| Formula | Space group | Functional | Result | measured |
|---|---|---|---|---|
| rhombohedral Sc₃ZrN₄ | R3̄m, #166 | r²SCAN | D_calc 5.08 g/cm³; E_hull (compound itself excluded from the hull) 17 meV/atom; cohesive energy per atom 6.76 eV atom⁻¹; density of states at the Fermi level 0.15 per eV per atom | - |
| tetragonal TiVC₂ | P4/mmm, #123 | r²SCAN | D_calc 5.38 g/cm³; E_hull (compound itself excluded from the hull) 52 meV/atom; cohesive energy per atom 6.89 eV atom⁻¹; density of states at the Fermi level 0.40 per eV per atom | - |
| tetragonal Ti₃Ru₅B₂ | P4/mbm, #127 | r²SCAN | D_calc 8.80 g/cm³; E_hull (compound itself excluded from the hull) 22 meV/atom; cohesive energy per atom 6.46 eV atom⁻¹; density of states at the Fermi level 0.62 per eV per atom | - |
| monoclinic TiTa₃C₂ | Pm, #6 | r²SCAN | D_calc 12.51 g/cm³; E_hull (compound itself excluded from the hull) 64 meV/atom; cohesive energy per atom 7.91 eV atom⁻¹; density of states at the Fermi level 0.61 per eV per atom | - |
| cubic Ag₂O | Pn3̄m, #224 | r2SCAN+rVV10 | D_calc 7.28 g/cm³; E_hull (compound itself excluded from the hull) 29 meV/atom; cohesive energy per atom 3.19 eV atom⁻¹ | density 7.1 g/cm³ (293 to 298 K), cohesive energy 2.92 eV per atom (heats of formation) |
| rhombohedral Ag₂AlO₂ | R3̄m, #166 | r²SCAN | D_calc 7.79 g/cm³; E_hull (compound itself excluded from the hull) 53 meV/atom; cohesive energy per atom 4.70 eV atom⁻¹; density of states at the Fermi level 0.07 per eV per atom | - |
| tetragonal Cs₄OI₂ | I4/mmm, #139 | r2SCAN+rVV10 | D_calc 4.19 g/cm³; cohesive energy per atom 2.81 eV atom⁻¹ | - |
| monoclinic Cu₂ZnSiTeS₃ | Cm, #8 | r²SCAN | D_calc 4.65 g/cm³; E_hull (compound itself excluded from the hull) 50 meV/atom; cohesive energy per atom 3.65 eV atom⁻¹ | - |
| tetragonal Cs₈Pt | I4/m, #87 | r²SCAN | D_calc 2.47 g/cm³; E_hull (compound itself excluded from the hull) 65 meV/atom; cohesive energy per atom 1.22 eV atom⁻¹; density of states at the Fermi level 0.81 per eV per atom | - |
| dimorphite (As₄S₃) | Pnma, #62 | r2SCAN+rVV10 | D_calc 3.57 g/cm³; E_hull (compound itself excluded from the hull) 21 meV/atom; cohesive energy per atom 3.19 eV atom⁻¹ | density 3.6 g/cm³ (dimorphite (II), synthetic) |
| tetragonal Li₁₉Cu₂Zn₃Si₈ | P4̄, #81 | r²SCAN | D_calc 2.61 g/cm³; E_hull (compound itself excluded from the hull) 26 meV/atom; cohesive energy per atom 2.75 eV atom⁻¹; density of states at the Fermi level 0.23 per eV per atom | - |
| trigonal Sr₅Nb₄O₁₅ | P321, #150 | r²SCAN | D_calc 5.44 g/cm³; E_hull (compound itself excluded from the hull) 8 meV/atom; cohesive energy per atom 6.43 eV atom⁻¹ | Sr5Nb4O15 (phase not stated): density 5.49 g/cm³ (from XRD lattice parameters) |
| AgGaSnSiP4 | Pc | r²SCAN | D_calc 4.35 g/cm³; E_hull (compound itself excluded from the hull) 29 meV/atom; cohesive energy per atom 3.60 eV atom⁻¹ | - |
| tetragonal Ca₈YBiS₄F₁₄ | P4mm, #99 | r2SCAN+rVV10 | D_calc 3.78 g/cm³; E_hull (compound itself excluded from the hull) 30 meV/atom; cohesive energy per atom 5.38 eV atom⁻¹ | - |
| tetragonal CaYAlO₄ | I4mm, #107 | r²SCAN | D_calc 4.67 g/cm³; E_hull (compound itself excluded from the hull) 16 meV/atom; cohesive energy per atom 6.52 eV atom⁻¹ | - |
| triclinic Cs₅CuNi₂Al₂O₁₀ | P1, #1 | r2SCAN+U | D_calc 4.21 g/cm³; E_hull (compound itself excluded from the hull) 44 meV/atom | - |